Computed values

At the r²SCAN (VASP, relaxed, arrangements: 3, repeats: 1x2x1, spin orbit: False) level, As hopping along Si⁰-Si²⁺-O at a Si(001)/SiO2 interface, model A (entry 32: Si-Si 2.36 Å, Si-O-Si 142°) at -1.2% strain shows an energy change ΔE of the diffusion jump of 0.210 eV.